Simulation summary

r2SCAN+rVV10 gives PuIBrCl [Imm2] a total magnetic moment per atom of 1.25 μB per atom.
r2SCAN+U+rVV10 gives RbPbMn2Br8 [P-3] a total magnetic moment per atom of 0.75 μB per atom.
r2SCAN predicts that Ge$_{2}$O$_{12}$Y$_{5}$ [C2/m, #12] has a total magnetic moment per atom of 0.05 μB per atom.
r2SCAN gives FeMg$_{2}$Rh$_{4}$Zr [P4/mmm, #123] a total magnetic moment per atom of 0.53 μB per atom.
r2SCAN+U gives Cl$_{6}$Li$_{3}$V [C2, #5] a total magnetic moment per atom of 0.20 μB per atom.
r2SCAN+U gives Rb3Ag2UCl9 [C2/m] a total magnetic moment per atom of 0.13 μB per atom.
r2SCAN+U gives Ba$_{2}$O$_{6}$PuSr [P2$_{1}$/c, #14] a total magnetic moment per atom of 0.00 μB per atom.
r2SCAN predicts that CoIrRuV [Pmmm, #47] has a total magnetic moment per atom of 0.00 μB per atom.
r2SCAN gives Co$_{2}$VZr [Pnma, #62] a total magnetic moment per atom of 0.00 μB per atom.
r2SCAN predicts that FeY [Cmcm, #63] has a total magnetic moment per atom of 0.00 μB per atom.
r2SCAN+U gives Am$_{6}$O$_{12}$Pu [R-3, #148] a total magnetic moment per atom of 1.58 μB per atom.
r2SCAN gives Ge$_{4}$Nb$_{3}$Ni$_{4}$ [Immm, #71] a total magnetic moment per atom of 0.13 μB per atom.